Calculated properties

According to r²SCAN+U, K3PuO4(OH)2·2H2O in No. 14 has a volume of 12.1 Å³/atom.